diamond cubic Si (Fd-3m), Pd on Si's site, charge -1, spin 1/2, about C1 symmetry, nucleus: Si with 4 Si at 2.35 to 2.36 Å, 6.0 Å from the atom with the most spin by PBEsol on HSE06 geometries (remark: not the lowest state that a search found; the ground state is unsure) => net spin on the atom (in its Voronoi cell) 0.026 electrons